Calculated properties

| formula | space group | case | method | remark | result | observed |
|---|---|---|---|---|---|---|
| Nb2FePtSn2 | I-42d | neutral Nb vacancy, 24-atom cell | r²SCAN | - | net spin magnetisation per cell 5 μ_B; maximum local spin moment 2.160 μ_B | - |
| SnTeS$_{4}$ | P2/m | sheet, 2 layers | HSE06+D3 | - | cleavage energy 0.22 J/m² | - |
| Cu$_{2}$HgSnS$_{2}$Se$_{2}$ | Fmm2 | - | N12-SX | - | calculated largest spacing between adjacent energy levels near the Fermi level 0.585 eV; calculated HOMO-LUMO gap 0.585 eV | - |
| Cs$_{2}$K$_{2}$OsO$_{4}$ | C2/m | - | PBEsol | - | lowest Γ-point phonon frequency excluding acoustic modes (imaginary reported as negative) 65.16 cm-1 | - |
| Sc$_{2}$Pt$_{2}$In | P4/mbm | point defect $\mathrm{V_{Sc}}$ (q = 0), 30-atom cell | HSE06 | - | density of electronic states g(E) within roughly 0.4 eV on either side of the Fermi level 0.476 states/eV per atom | - |
| Sc$_{6}$AlN$_{7}$ | R$\bar{3}$m | - | PBEsol | - | elastic constant C$_{33}$ 456.3 GPa; elastic constant C$_{44}$ 154.0 GPa; ν$_{H}$ 0.205 | - |
| Hf$_{2}$Zr$_{5}$MoC$_{4}$N$_{4}$ | Fmm2 | close pair | SG4 | doubtful: it includes the strain energy of another functional's geometry | pair binding energy (negative = bound) 0.514 eV | - |
| Ga3PAs2 | C2221 | - | r2SCAN+SOC | doubtful: it includes the strain energy of another functional's geometry | ΔH$_{f}$ -0.48 eV atom⁻¹ | - |
| LiYW2O8 | P2/c | S substituting for O (site 3 of 4), 6.25% S | HSE06 | - | calculated largest spacing between adjacent energy levels near the Fermi level 3.412 eV; calculated HOMO-LUMO gap 3.412 eV | - |
| MAX-phase Ti$_{2}$GaC | - | - | HSE12s | - | density of electronic states g(E) within roughly 0.4 eV on either side of the Fermi level 0.271 states/eV per atom | - |
| MnIr$_{5}$Sn$_{6}$ | P321 | far pair | HSE06 | - | density of electronic states g(E) within roughly 0.4 eV on either side of the Fermi level 0.365 states/eV per atom; spin polarization ratio near the Fermi energy -7.14 %; net spin magnetisation per cell 8.091 μ_B; maximum local spin moment 4.223 μ_B | - |
| Be$_{2}$Cd$_{5}$GaSe$_{8}$ | P1 | close pair | PBEsol | doubtful | pair binding energy (negative = bound) -0.533 eV | - |
| InGaAlP$_{3}$ | P2$_{1}$ | point defect $\mathrm{Hg_{In}}$, 1 in 8 | r²SCAN | - | unit-cell parameter a 3.925 Å; b 6.529 Å; lattice parameter c 10.48 Å; ⟨d⟩ from the doped site to its 4 NNs 2.542 Å; volume change per atom -0.229 % | - |
| CdI2-type silicon disulfide | - | point defect $\mathrm{Ir_{Si}}$, 1 in 9 | DD-r2SCANH | - | calculated largest spacing between adjacent energy levels near the Fermi level 1.763 eV; calculated HOMO-LUMO gap 0.408 eV; net spin magnetisation per cell 1 μ_B; maximum local spin moment 0.524 μ_B | - |
| NbIr | P4/mmm | - | r²SCAN | - | density of electronic states g(E) within roughly 0.2 eV on either side of the Fermi level 0.755 states/eV per atom; average band velocity magnitude at E$_{F}$ 6.562 10⁵ m/s | - |
| BeSnSb$_{2}$ | - | (110) film, about 11 Å thick (on the ordered crystal's own axes), with As for the outermost Sb | optB86b-vdW | - | electron affinity (EA) 4.77 eV | - |
| TiTa$_{5}$Nb$_{2}$ | I4/mmm | point defect $\mathrm{Nb_{Ta}}$ (q = 0) (next to 8 Ta), 32-atom cell | PBEsol | - | density of electronic states g(E) within roughly 0.4 eV on either side of the Fermi level 1.395 states/eV per atom | - |
| (010) Nb$_{2}$TiC$_{3}$ surface | C2/m | 14.0 Å film | SevenNet-l3i5 (machine-learned potential) | - | surface energy γ 2.66 J/m² | - |
| CoNi$_{3}$Al$_{2}$ | P4mm | point defect $\mathrm{Zn_{Al}}$ (next to 4 Co and 4 Ni), 1 in 8 | PBEsol | - | unit-cell parameter a 2.785 Å; lattice parameter c 8.677 Å; ⟨d⟩ from the doped site to its 8 NNs 2.464 Å; volume change per atom 0.316 % | - |
| (101) CaZr$_{4}$Zn$_{5}$ surface | P4/mmm | 9.9 Å film | HSE06 | doubtful: it includes the strain energy of another functional's geometry | surface energy γ 1.67 J/m² | - |
| Sc$_{3}$Ga$_{2}$N$_{5}$ | - | (001) film, about 8 Å thick ({110} on the underlying cubic axes), with Sb for the outermost N | optB88-vdW | - | work function Φ 4.99 eV | - |
| K$_{2}$VBr$_{6}$ | - | (111) film, about 12 Å thick (on the ordered crystal's own axes), with Rb for the outermost K | HSE12s | - | maximum local spin moment 1.103 μ_B | - |
| low cristobalite (silicon dioxide) | - | (001) surface, 8.8 Å film | N12-SX | - | IP 9.24 eV | SiO2 (amorphous): ionisation energy 9.4 eV |
| Sr$_{6}$Mg$_{2}$N | Fm$\bar{3}$m | point defect $\mathrm{V_{Sr}}$ (q = 0), 36-atom cell, from the pure elements | optB88-vdW | doubtful: it includes the strain energy of another functional's geometry | ΔE$_{f}$ 0.99 eV | - |
| InAlSe3 | - | sheet | LDA | - | calculated largest spacing between adjacent energy levels near the Fermi level 0.904 eV; calculated HOMO-LUMO gap 0.904 eV | - |
| VP2S6 | R3 | - | rVV10 | - | ΔH$_{f}$ -0.49 eV atom⁻¹ | - |
| distrontium cuprate (Sr$_{2}$CuO$_{3}$) | Immm | point defect $\mathrm{Zr_{Cu}}$, 1 in 5 | TM | - | density of electronic states g(E) within roughly 0.4 eV on either side of the Fermi level 0.247 states/eV per atom | - |
| kagome metal potassium vanadium antimonide | - | point defect $\mathrm{v_{Sb}}$ (q = 0) (6-fold site), 27-atom cell, from the pure elements | r²SCAN | - | ΔE$_{f}$ 3.22 eV | - |
| (010) TiGeN$_{2}$O surface | Cc | 6.0 Å film | HSE06 | - | calculated VBM–CBM gap 3.17 eV | - |
| Ga3PSb2 | R3 | Ge substituting for Ga (site 3 of 4), 1 in 24 | HSE06 | doubtful | ΔE$_{sub}$ 1.46 eV | - |
| Cs$_{2}$NaAlF$_{6}$ | Fm$\bar{3}$m | - | r²SCAN | - | unit-cell parameter a 8.598 Å | a = 8.628 Å (cubic elpasolite, high-pressure form) |
| In$_{2}$ZrCl$_{6}$ | C2/m | - | HSE06 | - | m$_{e}$* 0.85 m0 | - |